Calculated properties

Q: What does LAK give for Bi₃Ga (Pm3̄m, #221)?
A: The computed Eg is 0.00 eV.

Q: What does DFT-PBEsol give for Ga₃Fe₁₂Ge (Imm2, #44)?
A: The density is 8.434 g/cm3, the avg. NN distance rNN is 2.484 angstrom, the lattice constant a is 5.114 angstrom, the unit-cell parameter b is 8.275 angstrom, the unit cell dimension c is 8.858 angstrom and the mean Ge–neighbor distance (12 nearest neighbors) is 2.563 angstrom.

Q: What does MACE-MPA-0 (machine-learned potential) give for SnGa₅Ti₄ (P4/m, #83)?
A: The shear modulus (VRH average) is 56.90 GPa, the Young's modulus E in the Hill approximation is 143.4 GPa, the elastic constant C11 is 163.1 GPa, the elastic constant C12 is 49.99 GPa, the elastic constant C13 is 76.01 GPa and the elastic constant C33 is 171.1 GPa.

Task: estimate the SOGGA result for a Cl dopant on a Se site (site 3 of 3) in a sheet of ordered ZrS₀.₅Se₁.₅ (1 in 18).
Answer: computed widest gap in the density of states around EF 0.631 eV and computed E_LUMO − E_HOMO 0.000 eV

Task: estimate the r²SCAN+D3(BJ) result for AlInS₃ (C2/m, #12).
Answer: directional harmonic mean hole mass ⟨1/mh*⟩⁻¹ 2.138 m_e

Q: What does DFT-PBEsol give for Sn₃Pt₄GeSe₄ (P1, #1)?
A: The cell volume per atom is 20.0 Å³ per atom.

Q: What does DFT-PBEsol give for ReWCr10 (P-1)?
A: The cell volume per atom is 11.9 Å³ per atom.

Task: estimate the DFT-PBEsol result for Zn₄CdSe₄Te (Imm2, #44) (remark: without LO-TO splitting).
Answer: ω_max(Γ) 227 cm-1

Q: What does vdW-DF3-opt2 give for the (110) surface of Sc2PdAg (P4/mmm) (7.0 Å film)?
A: The work function is 3.72 eV.

Q: What does HISS give for a neutral O vacancy (3-fold site) in MnBaS₂O₈ (P321, #150) (36-atom cell)?
A: The net spin magnetization integrated over the cell is 15 μ_B and the largest atomic spin magnetic moment is 4.451 μ_B.

Q: What does r²SCAN+rVV10 give for a Bi dopant on a Sb site in Al₄InPSb₄ (I4̄, #82) (1 in 12)?
A: The computed widest gap in the density of states around EF is 1.427 eV and the computed E_LUMO − E_HOMO is 1.427 eV.

Q: What does MS0 give for a neutral In vacancy (site 5 of 6) in GaIn₃Se₂S₂ (P3m1, #156) (48-atom cell) (remark: doubtful)?
A: The net spin magnetization integrated over the cell is 1.011 μ_B.

Task: estimate the DFT-PBEsol result for Ga2AlBAs4 (R3m).
Answer: elastic constant C44 42.04 GPa, VRH Poisson's ratio 0.254, empirically predicted hardness HV 7.028 GPa, longitudinal wave speed cL in a polycrystal 5.390 km/s, polycrystalline transverse sound velocity 3.096 km/s and Debye characteristic temperature from elastic data 374.8 K

Q: What does DFT (LDA) give for a neutral In vacancy (site 3 of 4) in AlGa₃In₄As₈ (Pm, #6) (32-atom cell, from the pure elements) (remark: doubtful: it includes the strain energy of another functional's geometry)?
A: The E_form is 3.60 eV.

Q: What does optB88-vdW give for Al5P2AsSb2 (Imm2)?
A: The conduction-band effective mass is 0.35 m_e.

Task: estimate the MACE-MPA-0 (machine-learned potential) result for a neutral Ga vacancy in GaSc₃O (P6₃/mmc, #194) (30-atom cell, from the pure elements).
Answer: E_form 3.71 eV

Task: estimate the BEEF-vdW result for Fe2Co5Ni2Si (P4/mmm).
Answer: magnetic moment 1.21 Bohr magnetons per atom

Q: What does r²SCAN+rVV10+SOC give for the (110) surface plane of IrZrHf₂N (Cmcm, #63) (9.3 Å film)?
A: The work function is 3.63 eV.

Q: What does DFT-PBEsol give for GaIn₂Sb₃ (C2/m, #12)?
A: The DOS near EF (about ±0.4 eV) is 0.580 states/eV per atom.

Task: estimate the DFT-r2SCAN result for a neutral Cu vacancy (5-fold site) in Ca2Cu3NiAs4 (P-4m2) (30-atom cell).
Answer: DOS near EF (about ±0.4 eV) 0.412 states/eV per atom

Task: estimate the N12 result for SnMgBa₄ (P4/mmm, #123).
Answer: DOS near EF (about ±0.4 eV) 1.032 states/eV per atom

Q: What does DFT-r2SCAN give for the (110) surface of Ti4IrRh (P4/mmm) (8.6 Å film)?
A: The surface energy γ is 2.28 J/m2.

Q: What does WC give for Pb6HfO8 (Fm-3m) (remark: doubtful: it includes the strain energy of another functional's geometry)?
A: The ΔHf is -1.51 eV/atom.

Q: What does PET-OMAD-S (machine-learned potential) give for Sr2LaIr6Si6 (Fmmm)?
A: The ΔHf is -0.95 eV/atom.

Task: estimate the PET-OMAD-S (machine-learned potential) result for Sr2PtZn (P21/m).
Answer: ΔHf -0.55 eV/atom

Task: estimate the DFT-HSE06 result for neutral O at an interstitial site in AlYSi (P31m, #157) (27-atom cell, from the pure elements) (remark: doubtful: it includes the strain energy of another functional's geometry).
Answer: E_form -3.38 eV

Q: What does DFT-HSE06 give for the (100) surface plane of BiNiO₄ (I4₁md, #109) (10.0 Å film)?
A: The electron affinity (EA) is 6.84 eV.

Task: estimate the PET-OMat-S (machine-learned potential) result for ordered GeSe₀.₂₅Te₀.₇₅ (P2/c, #13) (remark: without LO-TO splitting).
Answer: ω_max(Γ) 182 cm-1

Q: What does r²SCAN+D3(BJ) give for a neutral Si vacancy (next to 5 Hf, 1 Mo and 3 Ta) in MoTaHf₂Si₂ (Pmn2₁, #31) (24-atom cell)?
A: The DOS near EF (about ±0.4 eV) is 0.428 states/eV per atom.

Q: What does HISS give for a Sn dopant on an In site in InAu₅Mn (P4/mmm, #123) (1 in 4)?
A: The DOS near EF (about ±0.4 eV) is 0.268 states/eV per atom, the spin polarization ratio near the Fermi energy is -7.43 %, the net spin magnetization integrated over the cell is 19.24 μ_B and the largest atomic spin magnetic moment is 4.683 μ_B.

Q: What does r²SCAN+rVV10 give for Co5Pd3 (R3m)?
A: The magnetic moment is 1.31 Bohr magnetons per atom.

Q: What does SOGGA give for a neutral O interstitial in Sr4TiCoO8 (Cmmm) (28-atom cell) (remark: doubtful)?
A: The net spin magnetization integrated over the cell is 2.001 μ_B.